Langmuir–Hinshelwood step cyclo[C(CHC)CH(O)CHCHCHCH](a) + O(a) → cyclo[C(CHC)CH(O)CHCCHCH](a) + OH(a) over Ru(10-11)
functional: r2SCAN+rVV10//rev-vdW-DF2
remark: not checked against measurements
reaction energy (each species adsorbed separately): 0.52 eV

reaction MoO2(acac)2* + O* → MoO2(acac)* + CH3C(O)2CHC(CH3)O* on Mo(111), acac: acetylacetonate
functional: optB88-vdW//rev-vdW-DF2
remark: this method puts whole depositions too far uphill
reaction energy (each species adsorbed separately): -0.56 eV